First-principles data

Crystal	Case	Method	E$_{vac}$ − E$_{VBM}$ [eV]
half-Heusler lithium magnesium nitride	(110)-oriented surface, film thickness 3.5 Å	WC	3.10